DFT results

* H-covered, 2×2-reconstructed GaP(001) surface, neutral C atom on P's site, one hydrogen bonded to each dimer, in-plane cell area 1.18 nm²: r2SCAN+rVV10 (remark: this method missed its lab check) segregation energy from the ninth atomic layer to the top atomic layer (a covered site) (negative if favourable) -0.61 eV, segregation energy from the ninth atomic layer to the top atomic layer (a threefold site next to one anion) (negative if favourable) -0.10 eV, segregation energy from the ninth atomic layer to the third atomic layer (negative if favourable) -0.34 eV, segregation energy from the ninth atomic layer to the fifth atomic layer (negative if favourable) -0.01 eV, segregation energy from the ninth atomic layer to the seventh atomic layer (negative if favourable) -0.09 eV
* H-covered, 2×2-reconstructed InP(001) surface, neutral S atom on P's site, one hydrogen bonded to each dimer, in-plane cell area 1.39 nm²: RPBE//r2SCAN+rVV10 (remark: r2SCAN+rVV10 missed its lab check; includes a rearrangement of the surface) segregation energy from the ninth atomic layer to the top atomic layer (a covered site) (negative if favourable) 0.08 eV, segregation energy from the ninth atomic layer to the top atomic layer (a threefold site next to one anion) (negative if favourable) -0.08 eV
* H-covered, 2×2-reconstructed InP(001) surface, neutral Sb atom on P's site, one hydrogen bonded to each dimer, in-plane cell area 1.39 nm²: rev-vdW-DF2//r2SCAN+rVV10 (remark: r2SCAN+rVV10 missed its lab check) segregation energy from the ninth atomic layer to the top atomic layer (a covered site) (negative if favourable) -0.01 eV, segregation energy from the ninth atomic layer to the top atomic layer (a threefold site next to one anion) (negative if favourable) -0.71 eV, segregation energy from the ninth atomic layer to the third atomic layer (negative if favourable) -0.45 eV, segregation energy from the ninth atomic layer to the fifth atomic layer (negative if favourable) -0.04 eV, segregation energy from the ninth atomic layer to the seventh atomic layer (negative if favourable) -0.09 eV
* H-covered InP(001)-2×2, neutral Te atom on P's site, one H on each dimer, 1.39 nm² cell: RPBE//r2SCAN+rVV10 (remark: r2SCAN+rVV10 missed its lab check; includes a rearrangement of the surface) segregation energy from the ninth atomic layer to the top atomic layer (a covered site) (negative if favourable) 0.10 eV